When rhombohedral InSbSe3 (R3m, No. 160) (in the BiSbSe3 lattice) is calculated with r2SCAN, the N(E) within ~0.2 eV of E_F is 0.394 states/eV per atom.
We ran PBE+U on Cd2NbVO7 (Ima2) and found that its maximum spin magnetic moment on a single atom is 0.000 μ_B.
When Ga2TeS (P4/mmm) (at 4 GPa) is calculated with AM05, the mean atomic volume is 20.1 A^3/atom.
We ran RPBE on tetragonal PbLi2NAs (P4/mmm, No. 123) and found that its K_0 is 53 GPa.